First-principles data

Q: What does DFT (PBEsol) give for LaY3Co4 (Imm2)?
A: The ΔE_mix vs. P63/mmc LaCo and P63/mmc YCo is 3.822 meV atom⁻¹, the Poisson's ratio (Voigt–Reuss–Hill average) is 0.334, the longitudinal sound velocity vl (polycrystalline) is 4.420 km s⁻¹, the vt (polycrystal) is 2.206 km s⁻¹ and the ΘD (elastic) is 270.9 K.